At the DFT-PBEsol level, the (11-20) face of hexagonal Br3 Cs1 Ni1 (space group P6_3/mmc, no. 194) (11.1 Å thick film) shows a surface energy γ of 0.2 J m-2.